Sc₂BiSbTe₆ (Cm) was studied in PET-OMat-S+D3(BJ) (machine-learned potential), where its GH equals 24.31 GPa, its E_VRH equals 60.87 GPa and its Poisson's ratio νH in the Hill approximation equals 0.252.
Within SevenNet-0 (machine-learned potential), MgSiAsP (P1) (P1-ordered, unlike-pair fraction 58%) is found to have a GH of 21.95 GPa, an E_VRH of 59.17 GPa, a highest Γ-point phonon frequency of the simulation cell of 428.1 cm^-1, an energy relative to the ordered I212121 structure of 1.632 meV per atom, a Poisson's ratio νH in the Hill approximation of 0.348 and a longitudinal sound velocity vl (polycrystalline) of 5.693 km/s.
Be₂CuScTe₄ (Aem2) was studied in SevenNet-0+D3(BJ) (machine-learned potential), where its GH equals 6.71 GPa, its E_VRH equals 19.28 GPa, its highest Γ-point phonon frequency of the simulation cell equals 425.1 cm^-1, its energy relative to the ordered I-42m structure equals -1.653 meV per atom, its Poisson's ratio νH in the Hill approximation equals 0.437 and its longitudinal sound velocity vl (polycrystalline) equals 3.395 km/s.
Nb3GaC2 (P63/mmc) was studied in SevenNet-0 (machine-learned potential), where its GH equals 64.19 GPa, its E_VRH equals 172.9 GPa, its elastic constant C11 equals 261.9 GPa, its elastic constant C12 equals 137.8 GPa, its elastic constant C13 equals 153.8 GPa and its elastic constant C33 equals 286.0 GPa.
Within r2SCAN meta-GGA, K₂AgAuO₂ (C2/m) is found to have a GH of 6.91 GPa, an E_VRH of 18.14 GPa, a Poisson's ratio νH in the Hill approximation of 0.312, a longitudinal sound velocity vl (polycrystalline) of 2.391 km/s and a polycrystalline transverse sound velocity of 1.249 km/s.
Ta₄Ru₂NiAl₉ (P4mm) was studied in PET-OMat-S (machine-learned potential), where its GH equals 55.58 GPa, its E_VRH equals 148.4 GPa, its elastic constant C11 equals 203.6 GPa, its elastic constant C12 equals 124.2 GPa, its elastic constant C13 equals 124.9 GPa and its elastic constant C33 equals 191.7 GPa.
Within PET-OMat-S (machine-learned potential), Ba₂SrCdTe₄ (Imma) (Imma-ordered, unlike-pair fraction 62%) is found to have a GH of 12.12 GPa, an E_VRH of 32.05 GPa, a highest Γ-point phonon frequency of the simulation cell of 130.3 cm^-1, an energy relative to the ordered P2/m structure of 10.69 meV per atom, a Poisson's ratio νH in the Hill approximation of 0.323 and a longitudinal sound velocity vl (polycrystalline) of 2.977 km/s.
ZnV₂O₆ (Amm2) was studied in MACE-MPA-0+D3(BJ) (machine-learned potential), where its GH equals 18.64 GPa, its E_VRH equals 50.97 GPa, its Poisson's ratio νH in the Hill approximation equals 0.367, its longitudinal sound velocity vl (polycrystalline) equals 5.319 km/s, its polycrystalline transverse sound velocity equals 2.435 km/s and its Debye temperature from elastic wave velocities equals 328.0 K.